At the DFT (r2SCAN) level, CaY2Ag2O5 (Immm) shows a volume of 14.7 Å^3/atom.

According to DFT (r2SCAN), SrTeF6 (Fdd2) has a volume of 16.6 Å^3/atom.

According to DFT (r2SCAN), Ag2CdSiSeS3 (Cm) has a volume of 23.0 Å^3/atom.

At the DFT (PBEsol) level, Hf2Ti5 (R-3m) shows a volume of 18.1 Å^3/atom.